formula; case; method; remark; result
θ-Al₂O₃; diffusion of the Ge_Al-Vac_Al complex, q = -2; r²SCAN; -; "migration barrier (along [0 1 0]) 3.01 eV; top of the highest hop in which the guest moves 3.01 eV; upper bound on the migration barrier (within the (1 0 0) plane) 3.51 eV; upper bound on the migration barrier (in all three dimensions) 3.55 eV"
SiC; N migration by the vacancy mechanism, 4H, on C's site, paired with a vacancy of C, charge +2, unpaired electrons: 1; RPA+ on HSE06's orbitals; "The program warned of lost_moment; this method missed its lab check"; migration barrier (within the (0 0 1) plane) 4.36 eV
polar orthorhombic HfO₂; Vac_Hf migration, q = -4; RPA+ on r2SCAN's orbitals; not checked against measurements; migration barrier (one hop, over the shortest distance, 3.41 Å) 2.97 eV
rutile TiO₂; diffusion of the Ta_Ti-Vac_Ti complex, q = -3; HSE06; this method missed its lab check; migration barrier (along [0 0 1]) 2.09 eV
monoclinic ZrO₂; diffusion of interstitial tantalum, q = +2, unpaired electrons: 1; r²SCAN; -; "migration barrier (along [1 0 1]) 2.61 eV; upper bound on the migration barrier (in all three dimensions) 2.94 eV"